Q: What does r2SCAN give for polar orthorhombic (Pca21) Hf0.5Zr0.5O2 with La on 3.12% of the cation sites and F on 1.56% of the anion sites (stress-free, one quasi-random Zr16Hf15LaO63F cell) (remark: not checked against measurements)?
A: The arithmetic mean of the Voigt and Reuss bulk moduli is 206 GPa and the arithmetic mean of the Voigt and Reuss shear moduli is 106 GPa.

Task: estimate the LAK on r2SCAN geometries result for a Zn atom (bonded to 4 O; 3.29 Å from the defect) at interstitial H (charge -1; as H on metal; nearest metals In at 1.9 Å, Zn at 2.1 Å, Ga at 2.1 Å, Zn at 2.3 Å and In at 3.1 Å) in amorphous InGaZnO4 (remark: such values missed their lab check; a learned potential made the glass; usually not the lowest form at this charge).
Answer: ⁶⁷Zn quadrupole coupling C_Q (eQV_zz/h) -31.7 MHz